Simulation summary

When the reaction MoO2Cl2 → MoOCl2* + O* at a full inhibitor layer of phenol (bound by phenol → C6H5O* + ½ H2; 2.6 per nm²) on bare Mo(110) (1.54 nm² cell) is calculated with rev-vdW-DF2//r2SCAN+rVV10 (remark: not checked against measurements; from a constrained structure, not a true saddle), the ΔE‡ relative to the separated reactants is -0.47 eV, the energy barrier with respect to the adsorbed state is 0.15 eV and the ΔETS, inhibited minus uninhibited surface, each at its best site is 4.17 eV.

We ran rev-vdW-DF2//r2SCAN+rVV10 on the etch step (*O)2SiF2 + HF(g) → (*O)SiF3 + *OH (HF breaking the Si-O back bond; once the site has reacted with 1 HF) on amorphous SiO2 with 4.1 OH per nm² (at a site where one Si atom starts bonded to F at 1.57, F at 1.57, O at 1.61, O at 1.61 Å, 1.45 nm² cell) (remark: not checked against measurements; one patch of a glass that a learned potential made; one site of one small amorphous model; the surface is metastable, as it has a lower form) and found that its adsorption energy before reaction (negative if bound) is -0.69 eV, its reaction energy referenced to the separated reactants is -0.50 eV and its reaction energy from the separated reactants to the product, at the best site found is -0.58 eV.

We ran r²SCAN on GeP3 (R-3m) (r2SCAN structure) and found that its ρλ along the a axis at constant λ is 26.2 ×10⁻¹⁶ Ω m², its ρ₀λ product along c (constant mean free path approximation) is 16.5 ×10⁻¹⁶ Ω m² and its resistivity-mean free path product ρλ in the constant-λ approximation (from the orientationally averaged conductivity) is 21.9 ×10⁻¹⁶ Ω m².

We ran r²SCAN on an O atom (bonded to 1 In and 2 Ga at 1.85 to 2.10 Å) (the lower in coupling of 2 such) in InGaZnO4 in the amorphous state (sample 2, generated by quenching, no defect introduced) (remark: such values missed their lab check; a learned potential made the glass) and found that its oxygen-17 quadrupolar coupling C_Q is 5.12 MHz and its asymmetry parameter of the nuclear quadrupole interaction is 0.40.

When W on Ga's site with added F near the interface of amorphous SiO2 on amorphous InGaZnO4 (model 2) (6.8 Å into the amorphous InGaZnO4 from interface 1) is calculated with r²SCAN (remark: one site in one model; includes a wider rearrangement of the stack; not checked against measurements), the energy required to remove the F atom to a free atom, with the Fermi level at the VBM of amorphous InGaZnO4 is 2.65 eV, the detachment energy of fluorine as a free atom when the Fermi level lies at midgap of amorphous InGaZnO4 is 3.41 eV and the F binding energy with EF at the conduction band edge of a-InGaZnO4 (free-atom reference, positive = bound) is 4.16 eV.

We ran rev-vdW-DF2 on the reaction AlH3(N(CH3)3)* → AlH2(N(CH3)3)* + H* on Al-terminated Al3Ti(110) (remark: this method puts whole depositions too far uphill) and found that its reaction energy E_rxn, non-interacting separate adsorbates is -0.16 eV.

We ran rev-vdW-DF2 on a single Ir adatom on monolayer h-BN (no chemical reaction with the support) (remark: the same calculation in r2SCAN+rVV10 missed its lab check) and found that its Eb = E_slab + E_atom − E_slab+atom is 1.01 eV.

When the cleavage of adsorbed NH3 into adsorbed NH2 and one H adatom on the Si-terminated (021) face of TiSi2 in the C49 structure (lattice constants ordered a < c < b) is calculated with harmonic transition-state theory on optB88-vdW//rev-vdW-DF2 (remark: the same calculation in rev-vdW-DF2 missed its lab check on barriers), the decadic logarithm of the forward rate coefficient in s⁻¹ at 200 °C is 7.5, the decadic logarithm of the forward rate coefficient in s⁻¹ at 300 °C is 8.4, the decadic logarithm of the forward rate coefficient in s⁻¹ at 400 °C is 9.0, the log10 kb (s⁻¹ per site, unit coverages) at 300 °C is -1.4 and the log10 of the fraction of gas-phase collisions with the surface that lead to reaction at 300 °C is -1.9.

When the reaction Sc* + 3 F* + 3 CH3OH(g) → Sc vacancy + Sc(OCH3)3(g) + 3 HF(g) at a top Sc atom (originally bonded to 5 F) on fivefold-coordinated site on ScF3(100) (surface area of 1.62 nm² per cell) is calculated with RPBE//r2SCAN+rVV10 (remark: r2SCAN+rVV10 missed its lab check on which materials etch; the vacancy's form may be peculiar to r2SCAN+rVV10), the overall ΔE per removed atom is 6.36 eV.

We ran r2SCAN on r2SCAN+rVV10 geometries on 2H-WS2:P (P63/mmc, [P] = 7.7×10²⁰ cm⁻³, 2.08% of S sites) (bulk layered structure, periodically repeated neutral impurities, r2SCAN+rVV10 lattice of the pure host, spin-orbit coupling not included) (remark: the same calculation in HSE06 missed its lab check) and found that its theoretical energy gap change of the dopant-free host with an equal number of holes in a homogeneous neutralizing background is 0.009 eV, its hole effective mass from the plasma frequency (undoped host in jellium, same p) is 0.794 m0 and its unscreened plasma energy Ep of the host crystal with the same hole density compensated by jellium instead of dopant ions is 1.15 eV.

We ran rev-vdW-DF2 on HI adsorbed on Ru(0001) (remark: this method missed its lab check on binding energies; some starts fell apart, so it may be short-lived) and found that its harmonic free energy of adsorption at 10 Pa and 200 °C is 0.27 eV, its harmonic free energy of adsorption at 10 Pa and 300 °C is 0.48 eV and its harmonic free energy of adsorption at 10 Pa and 400 °C is 0.69 eV.

We ran transition-state theory on optB88-vdW//r2SCAN+rVV10 (no better than guessing on published processes) on the initial uptake of SiCl4 with no inhibitor on Si(110), with one H on each top Si atom versus amorphous SiO2 with 4.1 OH per nm² (partial pressure of the precursor: 10 Pa) (remark: r2SCAN+rVV10 missed its lab check on sticking probabilities; first steps on ideal surfaces, not a film's selectivity; one patch of a glass that a learned potential made; the limits are for a further step that takes 1 s or no time; the reference surface relaxed to a lower form; the slab has a lower form; this approach missed its lab check on selectivity) and found that its lower limit of log10 of the uptake rate on H-terminated Si(110) over that on SiO2 (400 °C) is -12.8, its lower limit of log10 of the uptake rate on H-terminated Si(110) over that on SiO2 (500 °C) is -11.0, its lower limit of log10 of the uptake rate on H-terminated Si(110) over that on SiO2 (600 °C) is -9.6, its upper limit of log10 of the uptake rate on H-terminated Si(110) over that on SiO2 (400 °C) is -6.8, its upper limit of log10 of the uptake rate on H-terminated Si(110) over that on SiO2 (500 °C) is -5.8 and its upper limit of log10 of the uptake rate on H-terminated Si(110) over that on SiO2 (600 °C) is -5.0.